Simulation summary

- As4Y3Zr in No. 65: MS0 density of states within about 0.4 eV of the Fermi level 0.245 states/eV per atom
- HfN2Zr3 in No. 38, (010) surface, 15.2 Å slab: HSE06 density of states within about 0.2 eV of the Fermi level 0.428 states/eV per atom
- Br6CoCs2Sc in No. 164, neutral Cs self-interstitial (Cs_i), supercell size: 30 atoms: B3LYP calculated widest gap near the Fermi level 2.112 eV, calculated gap between filled and empty levels 2.112 eV, net spin moment of the cell 5 μB, largest spin moment on one atom 1.867 μB
- Sc2Mn2PbSi in Imma: r2SCAN+rVV10 energy of formation -0.45 eV per atom
- AlCaCu2 in No. 166, (10-10) surface, 12.1 Å slab: HSE06 (remark: doubtful: it includes the strain energy of another functional's geometry) surface energy 1.30 J/m²
- CaCdMg2SeTe3 in No. 71: r2SCAN bulk modulus 50 GPa
- C3N2Ti6 in No. 12: r2SCAN density of states within about 0.4 eV of the Fermi level 0.346 states/eV per atom
- H3Na2Rb in No. 71, (010) surface, 9.5 Å slab: r2SCAN ionization potential 4.23 eV
- Au3PdSn6 in No. 14, (001) surface, 19.2 Å slab: PBEsol mean distance to the nearest neighbour 2.704 Å, distance between the film's outermost nuclei 18.30 Å, shortest distance between two atoms 2.616 Å
- EuPPd in No. 194, Cl on the P site (Cl_P), site fraction 1/8: r2SCAN density of states within about 0.4 eV of the Fermi level 2.065 states/eV per atom, spin polarisation near the Fermi level 86.03 %, net spin moment of the cell 53.7 μB, largest spin moment on one atom 6.755 μB
- C2Ga2TaTi3 in No. 156: r2SCAN calculated band gap 0.00 eV
- PtS2 in Fd-3m, (001) surface, 7.5 Å film: PBEsol surface energy 0.91 J/m²
- LaRu2Ga3 in P6/mmm, Si substituting for Ga, 1 in 18: HSE06 substitution energy -0.48 eV
- stannite CdCu2S4Sn, Si on the S site (Si_S), site fraction 1/16: r2SCAN lattice constant a 5.570 Å, lattice constant c 10.99 Å, change in volume per atom 0.536 %
- RuSc2Sn, thin (110)-oriented layer, with a thickness of about 9 Å, orientation given in the ordered crystal's own axes: r2SCAN work function 3.98 eV
- AsGa6P4Sb in No. 156, neutral P monovacancy (V_P) (site 4 of 4), supercell size: 36 atoms: PBEsol (remark: doubtful) net spin moment of the cell 0.227 μB, largest spin moment on one atom 0.016 μB